First-principles data

Within RPBE, the (112) surface of NiGe2 (space group Cmce) (no spin) is found to have a γ_surf of 0.64 J m-2.
the (010) Ti2PtN surface (space group Cmcm, No. 63) was studied in DFT (r2SCAN), where its γ_surf equals 1.81 J m-2.
Within RPBE, the (101) face of MoGe2 (molybdenum digermanide) (space group Pnma, No. 62) is found to have a γ_surf of 1.49 J m-2.
Within DFT (r2SCAN), the (111) Y4MgPd surface (space group F-43m, No. 216) is found to have a γ_surf of 1.01 J m-2.
the (100) BaSrGdNbO6 surface (space group P21, No. 4) was studied in r2SCAN+rVV10, where its γ_surf equals 1.26 J m-2.
Within DFT (r2SCAN), the (101) surface of Zr3TiGe4O12 (space group Pm) is found to have a γ_surf of 0.83 J m-2.
Within DFT (r2SCAN), the (11-1) BiGa(BO3)2 surface (space group C2, No. 5) is found to have a γ_surf of 0.76 J m-2.
The (112) surface of LaMg6Ga2 (space group P4/mmm) was studied in DFT (r2SCAN), where its γ_surf equals 0.83 J m-2.
Within DFT (r2SCAN), the (110) Zr2GaSb3 surface (space group P-4m2, No. 115) is found to have a γ_surf of 1.06 J m-2.
The (101) surface of CuHg2InSe4 (space group I-42m) was studied in DFT (r2SCAN), where its γ_surf equals 0.28 J m-2.
the (116) SrRh2As2 surface (space group I4/mmm, No. 139) was studied in DFT (r2SCAN), where its γ_surf equals 0.76 J m-2.
The (311) face of CdNb2O6 (cadmium metaniobate) (space group Pbcn, No. 60) was studied in r2SCAN+rVV10 (remark: perhaps lowered by a distortion), where its γ_surf equals 1.16 J m-2.